DFT results

Within PBEsol, Reuss's bound at 300 K, Sr8Pd (Fm-3m) is found to have a Reuss bulk modulus at 300 K by PBEsol of 13.6 GPa.
Interstitial H in CaTi3O7 (P21/m) was studied in r2SCAN, against HSE06's band edges, where its defect's donor level, below the conduction-band bottom equals 0.36 eV, its defect's acceptor level, above the valence-band top equals 3.99 eV, its defect's deepest level, from the nearer band edge equals 0.36 eV and its formation energy of interstitial H⁺ at the valence-band top, from H2 gas equals -2.24 eV.
Cr2AlB2 MAB phase was studied in r2SCAN, where its shear modulus equals 183 GPa and its Young's modulus equals 423 GPa.
MgPtTeO6 (P6322) was studied in r2SCAN, where its formation energy equals -1.33 eV per atom.
Within RPBE, intermetallic Eu3Pt2(10-11) surface (R-3) is found to have an adsorption energy of N by RPBE of -0.05 eV.
Within r2SCAN+U, KV15F48 (potassium vanadium fluoride) (P-1) (remark: the magnetic order is undecided) is found to have a largest atomic moment of 1.56 μB, a magnetisation of 0.40 T and a lead of parallel spins over the best other order of 1 meV per magnetic atom.
The (2-10) surface of Ca4Y2WO8F4 (P-1) was studied in r2SCAN+rVV10, where its surface energy equals 0.94 J/m².
SrTh13RuS13 (strontium thorium ruthenium sulfide) (P4/mmm) was studied in r2SCAN, where its magnetic moment equals 0.00 μB per atom.
Within the study of doping limits (r2SCAN, against HSE06's band edges), Zn3Ga10Ge3P16 (P-43n) is found to have a p-type doping limit above the valence-band top of 0.28 eV, a n-type doping limit below the conduction-band bottom of 0.72 eV and a lower doping limit of 0.28 eV.
Nb2CSe2 (R-3m) was studied in r2SCAN+rVV10, where its barrier to sliding equals 2.86 meV/Å² and its barrier to sliding, at the harder gap if there are two equals 2.86 meV/Å².
Sr9Lu3ScGa2O18 (P-3c1) (gap: HSE06, wavelength: 589, thickness: 500) was studied in r2SCAN, where its calculated Kane energy of the transition across the least direct gap equals 1.63 eV.
Within HSE06, BeAu2O4 (beryllium gold oxide) (I41/amd) is found to have a calculated least direct gap of 3.29 eV and a calculated band gap with spin-orbit coupling of 2.92 eV.